Simulation summary

According to r2SCAN meta-GGA, Ta diffusing by the vacancy mechanism in cubic NiAl (nickel monoaluminide) (Pm-3m) (Ni-site substitutional–vacancy pair, vacancy also on the Ni site) (remark: this method missed its lab check; an upper bound) has a diffusion activation energy at constant vacancy concentration of 2.65 eV.